Calculated properties

DFT (PBE) run on TaVH3 [Cmme, No. 67], compare: mixture finished: DFT-PBE atomic volume = 8.05 Å3/atom, ΔE_f (PBE) = -0.130 eV/atom, PBE maximum on-site magnetic moment = 0.00 Bohr magnetons
DFT (PBE) run on Co2AlGe2 [P-3m1, No. 164], compare: mixture finished: DFT-PBE atomic volume = 13.74 Å3/atom, ΔE_f (PBE) = -0.288 eV/atom
DFT (PBE) run on shandite-type Ni3In2Se2, compare: mixture finished: DFT-PBE atomic volume = 17.67 Å3/atom, ΔE_f (PBE) = -0.315 eV/atom